r2SCAN+rVV10 run on a-HfO₂ (6.7 OH/nm²), Hf(NO3)4 adsorbed on a full inhibitor layer of aniline (bound by aniline + OH* → C6H6N* + H2O; 4.2 per nm²), in-plane cell area 1.19 nm² (remark: not checked against measurements; one patch of a glass that a learned potential made) finished: molecular adsorption energy (negative if bound) = -0.51 eV
transition-state theory on rev-vdW-DF2//r2SCAN+rVV10 run on β-Si3N4(0001) with 6.0 OH and 6.0 NH per nm², carrying the product of O-H* + RuCpEt(CO)2 → O-Ru(C5H5)(CO)2* + C2H6, reaction Ru(C5H5)(CO)2* + H2 → RuH(CO)2* + CpH, 1.50 nm² cell, gas at 10 Pa (remark: not checked against measurements; a lower path may exist; the slab has a lower form; with estimated vibrations) finished: log10 of the net rate per site in s⁻¹, ignoring competing reactions (150 °C) = -18.9, log10 of the net rate per site in s⁻¹, ignoring competing reactions (250 °C) = -14.6, log10 of the net rate per site in s⁻¹, ignoring competing reactions (350 °C) = -11.7, log10 of the net rate per site in s⁻¹, ignoring competing reactions (450 °C) = -9.6
transition-state theory on optB88-vdW//r2SCAN+rVV10 run on a-SiO₂ (4.1 OH/nm²), reaction [C2H3O2]* + Ru(acac)3 → acac* + [C2H3O2]Ru(acac)2 (Ru(acac)3 = tris(acetylacetonato)ruthenium) at a full inhibitor layer of acetic acid (bound by AcOH + OH* → C2H3O2* + H2O; 3.4 per nm²), less one molecule per cell,, supercell area 1.45 nm², p_gas = 10 Pa (remark: not checked against measurements; crowded by its periodic images; one patch of a glass that a learned potential made; the slab has a lower form; with estimated vibrations) finished: log10 of the net rate per site in s⁻¹, ignoring competing reactions (150 °C) = -15.5, log10 of the net rate per site in s⁻¹, ignoring competing reactions (250 °C) = -11.4, log10 of the net rate per site in s⁻¹, ignoring competing reactions (350 °C) = -10.3
transition-state theory on ωB97M-V//r2SCAN+rVV10 run on amorphous WO₃ with 4.1 OH·nm⁻² representing the native oxide on tungsten, following the surface reaction O-H* + MoO₂Br₂ → O-MoO₂Br* + HBr, reaction MoO2Br* + H2 → MoHOBr(OH)*, supercell area 1.46 nm², p_gas = 10 Pa (remark: not checked against measurements; one patch of a glass that a learned potential made; with estimated vibrations) finished: log10 of the rate constant of the reaction from the adsorbed state in s⁻¹ (250 °C) = -4.5
rev-vdW-DF2//r2SCAN+rVV10 run on clean (110) facet of W, reaction Mo(C6H6)2 → Mo(C6H6)* + C6H6* at a full inhibitor layer of butanethiol (bound by BuSH → C4H9S* + ½ H2; 6.1 per nm²), in-plane cell area 1.48 nm² (remark: not checked against measurements; a structure isn't fully relaxed; from a constrained structure, not a true saddle; the inhibitors move aside, over an unknown barrier) finished: transition-state energy (relative to the separated reactants) = 8.57 eV, shift of the transition-state energy by the inhibitor (inhibited less uninhibited surface, each at its best site) = 11.69 eV
r2SCAN+rVV10 run on a-MoO₃ with 4.1 OH/nm² (Mo native oxide model), reaction C6H11O* + H2O → C6H12O + OH* at a full inhibitor layer of 3-hexyne (bound by hexyne + H* → C6H11*; 2.7 per nm²), in-plane cell area 1.46 nm² (remark: one patch of a glass that a learned potential made; the reference surface relaxed to a lower form) finished: Bader charge of the reacting Mo atom at the transition state = 2.82 e, Bader charge of the reacting H atom at the transition state = 0.65 e
transition-state theory on rev-vdW-DF2//r2SCAN+rVV10 run on clean (0001) facet of Co, H2 adsorbed on a full inhibitor layer of ethanol (bound by EtOH → C2H5O* + ½ H2; 5.4 per nm²), supercell area 1.47 nm², p_gas = 10 Pa (remark: r2SCAN+rVV10 missed its lab check on layers' densities and losses; a bond of the adsorbed molecule is much longer than in the gas) finished: log10 of the equilibrium fractional coverage by the intact molecule, ignoring reactions (250 °C) = -10.6
transition-state theory on HSE06-D3(BJ)//r2SCAN+rVV10 run on a-Al₂O₃ (7.2 OH/nm²), reaction C4H10O3P* + H2O → BuPO3H2 + OH* at a full inhibitor layer of butylphosphonic acid (bound by BuPO3H2 + OH* → PC4H10O3* + H2O; 5.4 per nm²), supercell area 1.11 nm², p_gas = 10 Pa (remark: r2SCAN+rVV10 missed its lab check on layers' densities and losses; an upper limit; one patch of a glass that a learned potential made; the reference surface relaxed to a lower form; the slab has a lower form) finished: Arrhenius activation energy of the reaction from the adsorbed state (250 °C) = 0.96 eV, log10 of the rate constant of the reaction from the adsorbed state in s⁻¹ (250 °C) = 2.0, log10 of the reaction probability per collision (250 °C) = -11.7
r2SCAN+rVV10 run on clean (0001) facet of Ru, H2O adsorbed on a full inhibitor layer of (diethylamino)trimethylsilane (bound by SiMe3(NEt2) → SiC7H18N* + ½ H2; 1.9 per nm²), in-plane cell area 1.57 nm² (remark: includes a rearrangement of the surface) finished: shortest distance from the molecule's H to the surface's Ru = 2.70 Å, net Bader charge of the adsorbed molecule = -0.07 e
r2SCAN+rVV10 run on bare Cu(110), reaction [C4H9S]* + HfCl4 → Cl* + [C4H9S]HfCl3 at a full inhibitor layer of butanethiol (bound by BuSH → C4H9S* + ½ H2; 5.6 per nm²), 1.08 nm² cell (remark: not checked against measurements; from a constrained structure, not a true saddle; the top may be a constrained point on the way into the layer) finished: transition-state energy (relative to the separated reactants) = 1.09 eV
r2SCAN+rVV10 run on clean TiN (100) facet, reaction [CH3O3S]* + MoO2Cl2 → Cl* + [CH3O3S]MoO2Cl* at a full inhibitor layer of methanesulfonic acid (bound by MeSO3H → CH3SO3* + ½ H2; 5.6 per nm²), in-plane cell area 1.78 nm² (remark: not checked against measurements; from a constrained structure, not a true saddle; its electronic state is in doubt) finished: activation barrier (from the adsorbed state) = 4.42 eV
transition-state theory on rev-vdW-DF2//r2SCAN+rVV10 run on Si₀.₅Ge₀.₅(100) with OH on each dimer's Si and H on its Ge, on alternate sides of the row, reaction O-H* + MoO2Cl2 → O-MoO2Cl* + HCl at a full inhibitor layer of (dimethylamino)trimethylsilane (bound by SiMe3(NMe2) + H* → SiC3H9* + C2H7N; 3.3 per nm²), less one molecule per cell,, supercell area 1.22 nm², p_gas = 10 Pa (remark: not checked against measurements; one random arrangement of the alloy; with estimated vibrations) finished: log10 of the net rate per site in s⁻¹, ignoring competing reactions (250 °C) = -0.4, log10 of the net rate per site in s⁻¹, ignoring competing reactions (400 °C) = -0.5, log10 of the net rate per site in s⁻¹, ignoring competing reactions (550 °C) = -0.6